DFT results

* FeSe in Cmme, orthorhombic, +1.5% equibiaxial strain in (001): rev-vdW-DF2 net magnetization 0.0 μB per atom
* Co<sub>2</sub>Ge in Pnma, orthorhombic: vdW-DF2 net magnetization 0.3 μB per atom
* AgMnAs in P4/nmm, tetragonal: r2SCAN+rVV10 net magnetization 0.0 μB per atom
* MnFePdNi in Cmmm, at 1.5 GPa: LDA net magnetization 0.8 μB per atom